Computed values

amorphous HfO2 with 6.7 OH per nm², surface Hf atom (bonded to 6 O, and to O of the adsorbate; 3.3 Å below the adsorbate-free surface's top heavy atom; one of 2 alike) beside intact adsorbed hexafluoroacetylacetone (enol), coverage 0.84 per nm² | HSE06 ΔSCF on r2SCAN+rVV10 geometries (remark: its lab check passed, but had no case like this; one small patch, and a learned potential made the glass; its calibration, in a metal, may not carry over; at best metastable, as a reacted form is lower; a bond of the surface opens; less sure for a transition metal in a compound) | core-level Hf 4f7/2 binding energy (from the vacuum level of the adsorbate-free surface, calibrated to one measured line): 21.03 eV